According to HSE, In3GaPAs3 [P3m1] (+1.5% biaxial strain in the (0001) plane, other dimensions held) has a calculated smallest direct gap of 0.443 eV.

At the N12 level, CaScAl6 [P4/mmm] shows a volume of 18.3 Å³ per atom.

According to PET-OMat-S (machine-learned potential), Pt5CuAl4 [P4/mmm, #123] has a lowest optical phonon at the zone centre (negative if imaginary) of 46.18 cm⁻¹.

According to PET-OMat-S (machine-learned potential), SrMnSb2 [P4/nmm, #129] (+1.5% equibiaxial strain in (001), other strain components zero) has an energy relative to the unstrained cell of 2.631 meV/atom and a mean in-plane stress, positive in tension of 1.009 GPa.

At the PBEsol+D3(BJ) level, SiC2N4 [Pn-3m, #224] (ε_biax = +3% in the (001) plane) shows an energy relative to the unstrained cell of -1.172 meV/atom and a mean in-plane stress, positive in tension of -0.385 GPa.

At the r²SCAN+rVV10 level, Pb2In2S3Po2 [P-3m1] (+1.6% biaxial strain in the (0001) plane) shows an energy relative to the unstrained cell of 3.246 meV/atom and a mean in-plane stress, positive in tension of 1.196 GPa.

At the r²SCAN level, In3AlNSb3 [P3m1, #156] (fixed In3AlNAs3 cell) shows a density of states within about 0.2 eV of the Fermi level of 0.114 states/eV per atom.

At the r²SCAN level, Ti4Ag3Au5 [I4mm] shows a formation energy of -0.23 eV per atom.

At the r²SCAN level, CdGeTeO6 [P312] shows an elastic constant C13 of 75.90 GPa, an elastic constant C33 of 152.6 GPa, an elastic constant C44 of 43.21 GPa, a Poisson's ratio (Hill average) of 0.307, a longitudinal speed of sound in a polycrystal of 5.931 km/s and a transverse speed of sound in a polycrystal of 3.127 km/s.

At the vdW-DF-cx level, YB6 (yttrium hexaboride) [Pm-3m, #221] (ε_biax = +2% in the (110) plane) shows a density of states within about 0.2 eV of the Fermi level of 0.126 states/eV per atom.

According to HSE, InGa4P4Sb [Imm2, #44] (ε_biax = +1% in the (001) plane) has a longest distance from Sb to its first shell of neighbours of 2.723 Å.

At the DFT-LDA level, Y6As5S [C2/m] (+3% biaxial strain in the (001) plane) shows a density of states within about 0.4 eV of the Fermi level of 0.186 states/eV per atom.